First-principles data

amorphous InGaZnO4 (cooled at 3 K/ps), O atom (bonded to 1 In, 1 Ga and 2 Zn; 3.91 Å from the defect) at interstitial H (charge -1; as H on metal; nearest metals Ga at 1.7 Å, Zn at 1.9 Å, Ga at 2.4 Å, Ga at 2.6 Å and Ga at 3.2 Å)
functional: r²SCAN
remark: such values missed their lab check; a learned potential made the glass; usually not the lowest form at this charge
quadrupole coupling C_Q of ¹⁷O: -2.89 MHz
field-gradient asymmetry η: 0.89